DFT results

Formula; Symmetry; System; Theory; Remark; Result
ZnInGaO4; R3m; As-for-Ga substitution (As(Ga)), ordered structure, neutral charge state, defect concentration 1×10²⁰ cm⁻³; r2SCAN + T-matrix and Boltzmann transport; "this method missed its lab check; the real, disordered material conducts heat much less well; rough, as an atom is too loosely held to be harmonic"; c-axis lattice thermal conductivity κ_L at 300 K 12.8 W/(m K)
bixbyite In2O3; -; Si interstitial defect (Si(i)), q = +4, defect density 1×10²⁰ cm⁻³, without phonon-carrier scattering; HSE06 (partly with r2SCAN force constants) + T-matrix and Boltzmann transport; "the same calculation in r2SCAN missed its lab check on dopants that give free carriers; the defect's scattering is probably a little low"; "κ_ph at 300 K for a 20 nm phonon-boundary scattering length 2.86 W/(m K); κ_ph at 300 K for a 100 nm phonon-boundary scattering length 4.04 W/(m K); κ_ph at 300 K for a 1000 nm phonon-boundary scattering length 6.22 W/(m K)"
C; Fd-3m; substitutional Sr impurity (Sr(C)), charge state +1, 3 unpaired electrons, free-carrier scattering neglected, defect concentration 1 × 10²⁰ cm⁻³; HSE06 (partly with r2SCAN force constants) + T-matrix and Boltzmann transport; "the same calculation in r2SCAN missed its lab check on dopants that give free carriers; leaves out scattering by the defect's spin or reorientation; from a small supercell, whose images affect the defect strongly"; "lattice thermal conductivity at 300 K with defect scattering from the mass difference only 617 W/(m K); LTC at 300 K with the defect modelled solely by changes in interatomic force constants 579 W/(m K)"
AlSb; F-43m; Na on Al's site, charge -2, no free-carrier scattering, 1e20 defects/cm³; PBEsol (partly with r2SCAN force constants) + T-matrix and Boltzmann transport; "the same calculation in r2SCAN missed its lab check on dopants that give free carriers; rough, as an atom is too loosely held to be harmonic"; lattice thermal conductivity at 300 K with defect scattering from the mass difference only 40.4 W/(m K)
4H-SiC; P63mc; Ba on C's site, 4H polytype, hexagonal (h) C site, charge +2, 2 unpaired electrons, no free-carrier scattering, 1e20 defects/cm³, averaged over directions; PBEsol (partly with r2SCAN force constants) + T-matrix and Boltzmann transport; "the same calculation in r2SCAN missed its lab check on dopants that give free carriers; leaves out scattering by the defect's spin or reorientation; from a small supercell, whose images affect the defect strongly; sensitive to a small gap between the defect's levels"; lattice thermal conductivity at 300 K with defect scattering from the mass difference only 141 W/(m K)
alpha-Al2O3; -; Hf-for-Al substitution (Hf(Al)), direction-averaged, defect charge -1, carrier-phonon scattering not included; HSE06 (partly with r2SCAN force constants) + T-matrix and Boltzmann transport; "the same calculation in r2SCAN missed its lab check on dopants that give free carriers; the defect's scattering is probably a little low; may not be converged in the phonon mesh"; "phononic thermal conductivity at 300 K with 1 × 10¹⁷ defects per cubic centimeter 37.3 W/(m K); lattice thermal conductivity κ_L (300 K, 1e18 defects/cm³) 36.8 W/(m K); lattice thermal conductivity (LTC) with 1 × 10^19 defects/cm^3 at T = 300 K 33.6 W/(m K); k_ph (300 K, defect conc. 1e20 cm⁻³) 22.5 W/(m K); phononic thermal conductivity at 300 K with 1 × 10²¹ defects per cubic centimetre 8.79 W/(m K)"
α-Ga2O3; R-3c; Fe-for-Ga substitution (Fe(Ga)), charge state +2, 3 unpaired electrons, free-carrier scattering neglected, defect concentration 1 × 10²⁰ cm⁻³; PBEsol (partly with r2SCAN force constants) + T-matrix and Boltzmann transport; "the same calculation in r2SCAN missed its lab check on dopants that give free carriers; the defect's scattering is probably a little low; leaves out scattering by the defect's spin or reorientation"; "in-plane (⊥ c) lattice thermal conductivity at 300 K 13.6 W/(m K); c-axis lattice thermal conductivity κ_L at 300 K 14.2 W/(m K)"
β-Si3N4; P63/m; interstitial Au, charge +1, no free-carrier scattering, 1e20 defects/cm³; PBEsol (partly with r2SCAN force constants) + T-matrix and Boltzmann transport; "the same calculation in r2SCAN missed its lab check on dopants that give free carriers; the defect's scattering is probably a little low; this method makes the pure crystal's conductivity far too high"; "in-plane (⊥ c) lattice thermal conductivity at 300 K 62.3 W/(m K); c-axis lattice thermal conductivity κ_L at 300 K 165 W/(m K)"
cubic ZnTe; -; As-for-Zn substitution (As(Zn)), q = +1, defect density 1×10²⁰ cm⁻³, without phonon-carrier scattering; HSE06 (partly with r2SCAN force constants) + T-matrix and Boltzmann transport; "the same calculation in r2SCAN missed its lab check on dopants that give free carriers; the defect's scattering is probably a little low; from a small supercell, whose images affect the defect strongly"; "κ_ph at 300 K for a 20 nm phonon-boundary scattering length 2.28 W/(m K); κ_ph at 300 K for a 100 nm phonon-boundary scattering length 4.10 W/(m K); κ_ph at 300 K for a 1000 nm phonon-boundary scattering length 6.41 W/(m K)"
wurtzite ZnO; P63mc; Co on Zn's site, charge +1, 4 unpaired electrons, no free-carrier scattering, 1e20 defects/cm³, averaged over directions; r2SCAN + T-matrix and Boltzmann transport; "this method missed its lab check on dopants that give free carriers; the defect's scattering is probably a little low; leaves out scattering by the defect's spin or reorientation; the change in the bonds probably reaches beyond the atoms calculated"; "κ_ph at 300 K for a 20 nm phonon-boundary scattering length 10.3 W/(m K); κ_ph at 300 K for a 100 nm phonon-boundary scattering length 20.1 W/(m K); κ_ph at 300 K for a 1000 nm phonon-boundary scattering length 33.0 W/(m K)"
wurtzite GaN; P6_3mc; Re-for-Ga substitution (Re(Ga)), charge state +2, 2 unpaired electrons, free-carrier scattering neglected, defect concentration 1 × 10²⁰ cm⁻³, directionally averaged; PBEsol (partly with r2SCAN force constants) + T-matrix and Boltzmann transport; "the same calculation in r2SCAN missed its lab check on dopants that give free carriers; the defect's scattering is probably a little low; leaves out scattering by the defect's spin or reorientation; from a small supercell, whose images affect the defect strongly"; LTC at 300 K with the defect modelled solely by changes in interatomic force constants 140 W/(m K)